DFT results

With PET-OMat-S (machine-learned potential), we obtain for CoPd7 [Fm-3m] an E_form of 0.02 eV/atom.